When NiAsSe in No. 198 is calculated with r²SCAN, the ħω_ph at 50% of cumulative ρ(77 K) is 16 meV.
We ran PBEsol + spin-orbit coupling on HfSiSe in No. 129 and found that its ħω_ph at 50% of cumulative ρ(77 K) is 16 meV.
We ran r²SCAN on LaMgZn2In in No. 119 and found that its ħω_ph at 50% of cumulative ρ(77 K) is 11 meV.
We ran r²SCAN on epsilon-Ti2N and found that its ħω_ph at 50% of cumulative ρ(77 K) is 26 meV.
We ran r²SCAN on Nb10Ge7 in No. 162 and found that its ħω_ph at 50% of cumulative ρ(77 K) is 14 meV.
When Hf6GaBi2 in No. 189 is calculated with r²SCAN, the ħω_ph at 50% of cumulative ρ(77 K) is 12 meV.
We ran r²SCAN on SrPd5 in No. 191 and found that its ħω_ph at 50% of cumulative ρ(77 K) is 9.3 meV.
We ran r²SCAN on Y2Ni2In in No. 65 and found that its ħω_ph at 50% of cumulative ρ(77 K) is 13 meV.